First-principles data

## Pt7Au2 (space group P-31m)
r2SCAN+rVV10 results
mass density: 20.90 g/cm^3
energy relative to competing phases: 43 meV atom⁻¹
cohesive energy: 5.57 eV per atom
density of states at the Fermi level: 1.21 per eV per atom

## Cu₇Ga (space group Fm-3m)
r2SCAN meta-GGA results
mass density: 9.06 g/cm^3
energy relative to competing phases: 3 meV atom⁻¹
cohesive energy: 3.82 eV per atom
density of states at the Fermi level: 0.25 per eV per atom

## Ti₄Ni₃ (space group R-3)
r2SCAN meta-GGA results
mass density: 6.31 g/cm^3
energy relative to competing phases: 82 meV atom⁻¹
cohesive energy: 4.94 eV per atom
density of states at the Fermi level: 0.79 per eV per atom

## Y₂Ir₃Si (space group R-3m)
r2SCAN meta-GGA results
mass density: 12.49 g/cm^3
energy relative to competing phases: 22 meV atom⁻¹
cohesive energy: 6.72 eV per atom
density of states at the Fermi level: 0.56 per eV per atom

## Sr5Sb2O2 (space group Ima2)
r2SCAN+rVV10 results
mass density: 4.50 g/cm^3
energy relative to competing phases: 68 meV atom⁻¹
cohesive energy: 4.36 eV per atom

## double perovskite Ba₂CoReO₆
r2SCAN+U results
mass density: 7.71 g/cm^3
energy relative to competing phases: 12 meV atom⁻¹

## Bi₃Te₄ (space group R-3m)
r2SCAN+rVV10 results
mass density: 7.78 g/cm^3
energy relative to competing phases: 69 meV atom⁻¹
cohesive energy: 2.68 eV per atom
density of states at the Fermi level: 0.50 per eV per atom

## Mg₂Ti₃O₈ (space group P6₃mc)
r2SCAN meta-GGA results
mass density: 3.77 g/cm^3
energy relative to competing phases: 48 meV atom⁻¹
cohesive energy: 6.30 eV per atom

## La₃Rh₇Pd₂ (space group R-3m)
r2SCAN meta-GGA results
mass density: 10.24 g/cm^3
energy relative to competing phases: 13 meV atom⁻¹
cohesive energy: 5.44 eV per atom
density of states at the Fermi level: 0.78 per eV per atom

## SbTe₂ (space group P-3m1)
vdW-DF3-opt2 results
mass density: 6.58 g/cm^3
energy relative to competing phases: 58 meV atom⁻¹
density of states at the Fermi level: 0.66 per eV per atom

## Ti₃Sn₇O₂₀ (space group Amm2)
r2SCAN meta-GGA results
mass density: 6.17 g/cm^3
energy relative to competing phases: 21 meV atom⁻¹
cohesive energy: 5.41 eV per atom

## Mn3Ga2Al2 (space group C2/m)
r2SCAN meta-GGA results
mass density: 6.01 g/cm^3
energy relative to competing phases: 37 meV atom⁻¹
cohesive energy: 3.45 eV per atom
density of states at the Fermi level: 0.38 per eV per atom

## Sc3AsTe2 (space group R-3m)
r2SCAN meta-GGA results
mass density: 5.42 g/cm^3
energy relative to competing phases: 6 meV atom⁻¹
cohesive energy: 4.72 eV per atom
density of states at the Fermi level: 0.72 per eV per atom

## Ba3Mo2O9 (space group R-3c)
r2SCAN+rVV10 results
mass density: 6.14 g/cm^3
energy relative to competing phases: -5 meV atom⁻¹
cohesive energy: 6.02 eV per atom

## GdFe₂Ge₂ (space group I4/mmm)
r2SCAN meta-GGA results
mass density: 8.16 g/cm^3
energy relative to competing phases: -24 meV atom⁻¹
cohesive energy: 4.67 eV per atom
density of states at the Fermi level: 0.34 per eV per atom

## TiTa₄Nb₄ (space group I4/mmm)
r2SCAN meta-GGA results
mass density: 11.77 g/cm^3
energy relative to competing phases: 26 meV atom⁻¹
cohesive energy: 6.89 eV per atom
density of states at the Fermi level: 1.32 per eV per atom

## cubic zirconium oxide
r2SCAN+rVV10 results
mass density: 6.25 g/cm^3
energy relative to competing phases: 46 meV atom⁻¹
cohesive energy: 7.63 eV per atom
measured: density = 6.09 g/cm³ (cubic fluorite); ZrO2 (monoclinic, P21/c): cohesive energy = 7.63 eV per atom (atomization enthalpy at 298 K, thermochemical cycle)

## MgGa2SnN4 (space group Pmn21)
r2SCAN meta-GGA results
mass density: 5.59 g/cm^3
energy relative to competing phases: 21 meV atom⁻¹
cohesive energy: 4.28 eV per atom

## SrMg₄Sn₂ (space group P4₂/mnm)
r2SCAN+rVV10 results
mass density: 3.85 g/cm^3
energy relative to competing phases: 17 meV atom⁻¹
cohesive energy: 2.70 eV per atom
density of states at the Fermi level: 0.38 per eV per atom

## Lu₃ScO₆ (space group R-3)
r2SCAN meta-GGA results
mass density: 8.27 g/cm^3
energy relative to competing phases: -1 meV atom⁻¹
cohesive energy: 7.27 eV per atom

## HfTiAl (space group P6₃/mmc)
DFT (PBEsol) results
mass density: 7.86 g/cm^3
energy relative to competing phases: 96 meV atom⁻¹
density of states at the Fermi level: 1.03 per eV per atom

## FePt₂ (space group I4/mmm)
r2SCAN+rVV10 results
mass density: 17.35 g/cm^3
energy relative to competing phases: 4 meV atom⁻¹
cohesive energy: 5.98 eV per atom
density of states at the Fermi level: 0.57 per eV per atom

## Pr7Pt3 (space group P63mc)
r2SCAN meta-GGA results
mass density: 8.77 g/cm^3
energy relative to competing phases: -9 meV atom⁻¹
density of states at the Fermi level: 1.04 per eV per atom

## CdAl4As4Se (space group Imm2)
r2SCAN meta-GGA results
mass density: 4.18 g/cm^3
energy relative to competing phases: 13 meV atom⁻¹
cohesive energy: 3.59 eV per atom

## CaNi₆Si₄ (space group P-6m2)
r2SCAN meta-GGA results
mass density: 6.11 g/cm^3
energy relative to competing phases: 3 meV atom⁻¹
cohesive energy: 5.01 eV per atom
density of states at the Fermi level: 0.45 per eV per atom

## Sc3Mg2Pd3 (space group P4/mmm)
r2SCAN meta-GGA results
mass density: 5.58 g/cm^3
energy relative to competing phases: 48 meV atom⁻¹
cohesive energy: 4.12 eV per atom
density of states at the Fermi level: 0.60 per eV per atom

## scheelite-type neodymium(III) arsenate
r2SCAN meta-GGA results
mass density: 6.16 g/cm^3
energy relative to competing phases: -186 meV atom⁻¹

## Nb₃P (space group Pm-3n)
r2SCAN meta-GGA results
mass density: 8.01 g/cm^3
energy relative to competing phases: 227 meV atom⁻¹
cohesive energy: 6.17 eV per atom
density of states at the Fermi level: 0.38 per eV per atom
measured: Nb3P (P42/n): density = 7.875 g/cm³ (X-ray)

## DyCl₃ (dysprosium(III) chloride) (space group C2/m)
r2SCAN+rVV10 results
mass density: 3.75 g/cm^3
energy relative to competing phases: 37 meV atom⁻¹
measured: density = 3.67 g/cm³ (273 K)

## Zr₂PTe₂ (space group R-3m)
optB86b-vdW results
mass density: 6.32 g/cm^3
energy relative to competing phases: -37 meV atom⁻¹
density of states at the Fermi level: 0.41 per eV per atom

## SmPdCd (space group P-62m)
r2SCAN meta-GGA results
mass density: 9.18 g/cm^3
energy relative to competing phases: -12 meV atom⁻¹
density of states at the Fermi level: 0.70 per eV per atom

## shandite-type Pd₃Tl₂S₂
r2SCAN+rVV10 results
mass density: 9.52 g/cm^3
energy relative to competing phases: -28 meV atom⁻¹
cohesive energy: 3.86 eV per atom
density of states at the Fermi level: 0.47 per eV per atom